Compound & Symmetry & Case & Theory & E_vac − E_VBM [eV] \\
\hline
ZnCN2 & I-42d & (110) surface, 15.5 Å film & r2SCAN meta-GGA & 6.30 \\